First-principles data

| Crystal | Space group | Method | Remark | Result | experimental value |
|---|---|---|---|---|---|
| Zn2Si | Fm-3m | r²SCAN+D3(BJ) | - | D(E) averaged from about 0.2 eV below to about 0.2 eV above EF 0.188 states/eV per atom; average Fermi velocity 10.15 10⁵ m/s | - |
| HfSi2C3 | P3m1 | HSE06 | - | formation enthalpy -0.1 eV atom⁻¹ | - |
| KBaSc2O6 | P4/mmm | r²SCAN | - | cell volume per atom 14 Å³ per atom | - |
| HfCu2 | P6/mmm | HISS | - | calculated Eg 0.0 eV | - |
| ordered Zr0.5Ti0.5S3 | Pm | optB86b-vdW | - | cell volume per atom 20 Å³ per atom | - |
| hcp lithium | P6_3/mmc | GGA-PBEsol | - | unit-cell parameter a 3.038 Å; unit-cell edge length c 5.022 Å; calculated density 0.574 g cm⁻³; mean nearest-neighbour distance 3.038 Å; mean bond length at the Li site for 12-fold coordination 3.050 Å | a = 3.111 Å (hexagonal), density = 0.544 g/cm³ (hcp, 78 K, X-ray diffraction) |
| MgZrZn2 | P4/mmm | HSE06 | - | D(E) averaged from about 0.2 eV below to about 0.2 eV above EF 0.428 states/eV per atom; average Fermi velocity 5.533 10⁵ m/s | - |
| LiCo2GaO4 | I-42m | TASK | not the ground state | net magnetization 0.8 μ_B/atom | - |